Simulation summary

Task: estimate the PET-OMat-S (machine-learned potential) result for orthorhombic La3Zn2 (Immm, orthorhombic).
Answer: atomic volume 28.5 Å3/atom

Task: estimate the r2SCAN result for cubic CdS4Sr3 (Pm-3m, cubic).
Answer: atomic volume 25.9 Å3/atom

Task: estimate the LDA result for hexagonal Al2CaNi3 (P6/mmm, hexagonal).
Answer: atomic volume 14.3 Å3/atom

Task: estimate the PET-OMat-S (machine-learned potential) result for Zr2AuZn (Pmm2).
Answer: atomic volume 19.2 Å3/atom